We ran DFT (r2SCAN) on a Zn atom (bonded to 5 O; to 4 O without the defect; 3.49 Å from the defect) at interstitial H (charge +1; as a hydroxyl; nearest metals Zn at 2.5 Å, Zn at 2.5 Å, In at 2.6 Å, Zn at 2.7 Å and Ga at 3.1 Å) in InGaZnO4 (amorphous) (remark: such values missed their lab check; a learned potential made the glass; includes a lasting rearrangement of the glass) and found that its ⁶⁷Zn NMR quadrupolar coupling parameter C_Q is 22.7 MHz and its η (EFG) is 0.23.